## BaSr3O4 (space group Pm-3m), (100) surface
r2SCAN+rVV10 results
E_surf: 0.62 J m-2

## Co2Fe3Mn3Zr4 (space group No. 166), (10-11) surface
r2SCAN results
E_surf: 2.17 J m-2

## MgSi2C2 (space group No. 166), (0001) surface
r2SCAN results
E_surf: 1.63 J m-2

## Na7O4H (space group No. 160), (0001) surface
r2SCAN results
remark: may be polar
E_surf: 0.46 J m-2

## Zn2SbI (space group No. 122), (110) surface
r2SCAN+rVV10 results
E_surf: 0.38 J m-2

## Si9O2N6 (space group No. 4), (10-3) surface
r2SCAN results
E_surf: 1.80 J m-2

## In2Se (space group No. 164), (02-21) surface
r2SCAN+rVV10 results
E_surf: 0.39 J m-2

## WLa3O6Cl3 (space group No. 176), (21-30) surface
r2SCAN+rVV10 results
E_surf: 0.79 J m-2

## YSb3S4Br4 (space group No. 6), (10-1) surface
r2SCAN results
E_surf: 0.13 J m-2

## Hf2Pb3O10 (space group No. 60), (010) surface
r2SCAN results
E_surf: 1.24 J m-2

## RuSbTe (space group No. 62), (011) surface
r2SCAN results
E_surf: 0.55 J m-2

## InAgBa2Te3 (space group No. 64), (110) surface
r2SCAN+rVV10 results
E_surf: 0.37 J m-2

## SnZrCs2Te4 (space group No. 57), (100) surface
r2SCAN+rVV10 results
E_surf: 0.29 J m-2

## Ti9O2N8 (space group No. 2), (120) surface
r2SCAN results
E_surf: 1.41 J m-2

## Al2Ge2O7 (space group No. 15), (111) surface
r2SCAN results
E_surf: 1.45 J m-2

## RhHf (space group No. 221), (110) surface
r2SCAN results
E_surf: 1.56 J m-2

## ZnPSe2S (space group No. 12), (001) surface
r2SCAN results
E_surf: 0.03 J m-2

## Ca3PbSe4 (space group I4/mmm), (001) surface
r2SCAN+rVV10 results
E_surf: 0.51 J m-2

## Mg2BiLi3O6 (space group No. 12), (131) surface
r2SCAN+rVV10 results
E_surf: 1.09 J m-2

## NbAg2 (space group Cmme), (001) surface
r2SCAN results
E_surf: 0.87 J m-2

## AlCsSb4 (space group No. 62), (102) surface
r2SCAN results
remark: perhaps lowered by a distortion
E_surf: 0.46 J m-2

## VTi2CN2 (space group No. 139), (001) surface
r2SCAN results
E_surf: 1.07 J m-2

## BiSn2Pt3Hf2Lu (space group No. 44), (100) surface
r2SCAN results
E_surf: 1.63 J m-2

## Zn4Cu3Ni9N4 (space group No. 221), (111) surface, NM calculation
r2SCAN results
E_surf: 1.62 J m-2